DFT results

P21/c ZrO2 with 6.25% of the cations replaced by Al, charge-balanced by O vacancies at 1.56% site concentration (clamped to the polar phase's (001) plane at 0% biaxial strain, in its own lowest orientation, one quasi-random Zr30Al2O63 cell) was studied in LDA (remark: not checked against measurements), where its energy relative to the polar orthorhombic Pca2_1 film equals -23.8 meV per formula unit.

Within optB88-vdW//rev-vdW-DF2, PhEt adsorbed on Ru(10-15) (PhEt: ethylbenzene) (remark: the same calculation in rev-vdW-DF2 missed its lab check) is found to have an adsorption energy E_ads (negative = bound) of -2.55 eV and a formation energy with CH4(g) and H2(g) as reference states of 4.87 eV.

Within LDA on r2SCAN+rVV10 geometries, a free-standing (001) film of 6 cation layers cut from antipolar orthorhombic (Pbca) Hf0.5Zr0.5O2 (indexed on a 10.0 × 5.2 × 5.1 Å cell, Hf and Zr in alternate planes, with 2 H2O taken up on each face per 53 Å² cell) (remark: not checked against measurements; sensitive to the arrangement of H) is found to have an absolute vacuum-level difference between the two surfaces of 0.00 eV.

one Cl atom replacing one O atom in amorphous In-Zn oxide (In:Zn atomic ratio 1:3) was studied in DD-PBE0 (remark: a learned potential made the glass; not checked against measurements; some sites trap no further electrons; some of its traps are shallow in r2SCAN, and may ionise in a larger cell), where its site-to-site standard deviation of the +1/-1 thermodynamic transition level equals 0.41 eV.